* wurtzite InN (space group P63mc), (11-20) surface, 5.4 Å film: PBE+D3(BJ) (remark: doubtful: it includes the strain energy of another functional's geometry) surface energy σ 1.6 J/m^2